## Lu3InO4F4 [P1]
HSE06 results
theoretical band gap E_g: 4.70 eV

## scandium rhodium selenide ScRhSe [F-43m]
MS2 results
theoretical band gap E_g: 0.00 eV

## VFeB2 [Amm2], at 10 GPa
HSE06 results
theoretical band gap E_g: 0.00 eV

## AlHNaSb [P63mc]
evGW0@r2SCAN results
theoretical band gap E_g: 2.76 eV

## zirconium arsenide Zr2As [I4/mmm], -1% uniaxial strain along [001]
PBEsol+SOC results
theoretical band gap E_g: 0.00 eV

## VPd3Se4 [P-43m]
HSE06 results
theoretical band gap E_g: 0.00 eV

## ordered Ge0.5SiSn0.5PbC2 [P1], +0.5% uniaxial strain along [001]
LAK results
theoretical band gap E_g: 0.96 eV

## ordered Sr2Al0.5Ga1.5O5 [Fmm2], on the lattice of Ca4AlGa3O10
HSE06 results
theoretical band gap E_g: 4.44 eV

## ordered Ga0.5Al0.5N [R3m], +3.6% biaxial strain in the (0001) plane, other dimensions held
optB88-vdW results
theoretical band gap E_g: 2.05 eV

## BBaO3 [P1], at 1.5 GPa
LDA results
theoretical band gap E_g: 3.31 eV

## rhodium gallium sulfide RhGaS [Pmn21], +2% uniaxial strain along [010]
HSE06 results
theoretical band gap E_g: 0.79 eV

## ZrTi2Ru3 [P4/mmm]
GGA-PBEsol results
theoretical band gap E_g: 0.00 eV